Calculated properties

formula	symmetry	method	average distance from Rb to its 9 nearest neighbors [Å]
CsRbPbBrI3	Imm2	r²SCAN	4.106